First-principles data

CHGNet 0.3.0+D3(BJ) (machine-learned potential) predicts that Br3OPa (C2/m) has a lowest optical phonon frequency at Γ (imaginary shown as negative) of 16.94 cm⁻¹. PBE+D4 gives AgCl2Na (Amm2) an average electron effective mass of 0.31 mₑ.